Task: estimate the r2SCAN+rVV10 result for Sc₂PbSe₄ in Pnma.
Answer: a-axis electron effective mass 0.71 m_e, effective electron mass in the b direction 0.73 m_e and electron effective mass along c 1.1 m_e